With PET-OMAD-S (machine-learned potential), we obtain for NaNbO3 (R3c, rhombohedral) an elastic constant C44 of 40.95 GPa, a highest zone-centre vibration of the computed cell of 888.2 cm⁻¹, a Poisson's ratio (Hill average) of 0.296, a longitudinal speed of sound in a polycrystal of 6.314 km/s, a transverse speed of sound in a polycrystal of 3.402 km/s and an elastic Debye temperature of 494.0 K.